Calculated properties

optPBE-vdW gives a sheet of Hf₄Se₉SnTe in #8 (1 layer) (remark: doubtful: the gap is so narrow that the bands may be crossed or inverted) a calculated E_g of 0.10 eV.

SOGGA gives LaNSeSr in #29 a calculated E_g of 1.36 eV.

vdW-DF3-opt1 gives the (1 1 0) facet of CaInLaZn in #216 (10.7 Å film) (remark: doubtful: it includes the strain energy of another functional's geometry) a surface formation energy of 0.88 J/m2.

DFT-r2SCAN predicts that Zn substituting for Al in Sc6Al2CN in I4/mmm (1 in 6) has a substitution energy E_sub of 0.57 eV.

DFT-PBEsol gives a neutral Ni antisite on the Al site (next to 8 Al and 4 Mo) in Al₅Mo₂Ni in #123 (32-atom cell) a mean outward relaxation of the nearest neighbours around the defect of -0.013 angstrom and a largest displacement of a host atom of 0.095 angstrom.

DFT-HSE06 predicts that a neutral C-on-Al antisite in Ta5WAl2C4 in P-3m1 (48-atom cell, from the pure elements) (remark: doubtful: it includes the strain energy of another functional's geometry) has an energy of formation of 4.20 eV.

DFT-PBEsol predicts that substitutional Si on the Al site (site 3 of 4) in Al₉TaTi₂ in #2 (1 in 18) has a DOS within ~0.4 eV of E_F of 0.314 states/eV per atom.

rev-vdW-DF2 predicts that a sheet of S₂SeTeW₂ in #8 (1 layer) has a hole conductivity effective mass (directional harmonic mean) of 0.485 m_e.

DFT-HSE06 gives AsBr₆Fr₂Na in #225 a calculated E_g^dir of 3.425 eV and a hole conductivity effective mass (directional harmonic mean) of 1.818 m_e.

vdW-DF-C09 gives the (0001) facet of Fe₃Si in #194 (6.1 Å film) a calculated E_g of 0.00 eV. Experimentally, bulk Fe3Si (Fm-3m) has a band gap of 0 eV (metallic, no gap).

HSEsol+SOC gives substitutional Se on the O site (next to 4 La) in La₆NbO₁₂ in #148 (8.33% Se) a DOS within ~0.4 eV of E_F of 0.132 states/eV per atom.

BEEF-vdW predicts that the (0 1 0) facet of SiU in #62 (5.2 Å film) has a magnetization M of 0.94 μB/atom.

MACE-MPA-0 (machine-learned potential) predicts that Mn₂Ni₃ in #12 has an average volume per atom of 11.1 A^3/atom.

DFT (LDA) gives the (1 0 1) facet of CaGe₃ in #139 (12.6 Å film) a DOS within ~0.2 eV of E_F of 0.426 states/eV per atom.

optB88-vdW gives CoV in #221 a magnetization M of 0.93 μB/atom.

HSEsol predicts that HfMn4P2 in P42/mnm has a DOS within ~0.4 eV of E_F of 0.436 states/eV per atom.

DFT-HSE06 gives a neutral O monovacancy (site 3 of 5) in MgO₅Sn₂ in #36 (32-atom cell, from the pure elements) an energy of formation of 4.20 eV.

DFT-PBEsol gives a neutral C interstitial in NiSiZr in #44 (24-atom cell) a DOS within ~0.4 eV of E_F of 0.530 states/eV per atom.

DFT-r2SCAN gives substitutional Cu on the Co site (next to 6 Co, 2 Ge and 3 Si) in Co₇Ge₃Si in #156 (1 in 21) (remark: doubtful: the cells may differ in a second way, such as a distortion that only some of them made, so their differences needn't come from the stated change) a substitution energy E_sub of 0.22 eV.

DFT-PBEsol predicts that a (100) film of SnAs (about 8 Å thick, with Ga for the outermost Sn) has a mean nearest-neighbor separation of 2.500 angstrom, a thickness excluding van der Waals radii of 6.425 angstrom and a separation between a replacement atom and the closest atom in the rest of the thin film of 2.421 angstrom.

DFT-r2SCAN predicts that SrPbCa2Zn2S6 in Amm2 has an average volume per atom of 23.4 A^3/atom.

N12 gives the (100) surface of Pt7AlGe2 in I4/mmm (6.0 Å film) an E_vac − E_F of 4.71 eV.

M08-SO predicts that B₂Ba₂CaSe₆ in #12 has a calculated E_g of 4.36 eV.

DFT (LDA) gives a neutral Sb monovacancy (site 1 of 3) in AsSb₅Y₆ in #12 (36-atom cell, from the pure elements) (remark: doubtful: it includes the strain energy of another functional's geometry) an energy of formation of 3.53 eV.